Computed values

DD-PBE0 on HSE06 geometries run on zinc-blende GaAs, defect pair of an arsenic vacancy and the hydrogen interstitial, charge -1, spin 1/2, about C1 symmetry, nucleus: Ga with 4 As at 2.45 to 2.46 Å, 4.14 Å from the atom with the most spin (remark: this charge is never the stable one; the isotropic part lacks core polarization) finished: A_iso(⁶⁹Ga) = 114 MHz, dipolar hyperfine coupling T(⁶⁹Ga) (A∥ = A_iso + 2T) = 6.73 MHz
HSE06 run on α-GaN, defect pair of the hydrogen interstitial and a native nitrogen interstitial, charge +1, spin 1/2, about C1 symmetry, nucleus: Ga with 4 N at 1.89 to 1.99 Å, 2.73 Å from the atom with the most spin (remark: the isotropic part lacks core polarization) finished: A_iso(⁶⁹Ga) = 69.3 MHz, dipolar hyperfine coupling T(⁶⁹Ga) (A∥ = A_iso + 2T) = 14.8 MHz
r2SCAN on HSE06 geometries run on InGaZnO4 (indium gallium zinc oxide) (#10), indium vacancy, Ga and Zn ordered in rows, charge -1, spin 1, on the In site with 6 O at a mean 2.19 Å, about C2h symmetry, nucleus: Ga with 5 O at 1.86 to 2.21 Å, 3.97 Å from the atom with the most spin, mean of 4 alike (remark: this charge is never the stable one; the isotropic part lacks core polarization; in a test radical the isotropic part was over 25% off the all-electron value) finished: A_iso(⁶⁹Ga) = -4.34 MHz, dipolar hyperfine coupling T(⁶⁹Ga) (A∥ = A_iso + 2T) = 0.18 MHz
PBEsol on HSE06 geometries run on monoclinic Ga2O3, sodium-on-gallium substitution, charge -1, spin 1/2, on the Ga site with 6 O at a mean 2.00 Å, about C1 symmetry, nucleus: Ga with 6 O at 1.94 to 2.07 Å, 4.45 Å from the atom with the most spin (remark: the isotropic part lacks core polarization) finished: A_iso(⁶⁹Ga) = -7.69 MHz, dipolar hyperfine coupling T(⁶⁹Ga) (A∥ = A_iso + 2T) = 0.93 MHz
DD-PBE0 on HSE06 geometries run on 3C-GaP, hydrogen interstitial, charge 0, spin 1/2, about C3v symmetry, nucleus: Ga with 4 P at 2.37 to 2.63 Å, with the most spin (remark: this charge is never the stable one; the isotropic part lacks core polarization) finished: A_iso(⁶⁹Ga) = 1341 MHz, dipolar hyperfine coupling T(⁶⁹Ga) (A∥ = A_iso + 2T) = 61.6 MHz